DFT results

At the r2SCAN level, Ga4SnBi2Se (I-42m) shows a mean atomic volume of 29.5 Å³ per atom.
According to PBEsol, Fr2Cs3RbH6 (Cm) (remark: without LO-TO splitting) has a highest phonon wavenumber at q = 0 (without LO–TO splitting) of 710 cm⁻¹.
According to optB88-vdW, Cu3HfS4 (I-42m) (using the TiCu3S4 cell parameters) has a density of states within about 0.2 eV of the Fermi energy of 1.031 states/eV per atom.
At the r2SCAN level, MgB2SeS3 (Cm) shows a static dielectric constant of 9.8.
At the r2SCAN level, LiHg2TlTe2Se2 (C2) shows a formation energy of -0.43 eV/atom.
At the vdW-DF3-opt1 level, Hg2Zn2SSe3 (P3m1) shows a mean atomic volume of 24.9 Å³ per atom.
At the r2SCAN level, AlScLa2O6 (R-3) shows a mean atomic volume of 12.1 Å³ per atom.
According to PET-OMat-S+D3(BJ) (machine-learned potential), In5P4As (Imm2) has a mean atomic volume of 26.1 Å³ per atom.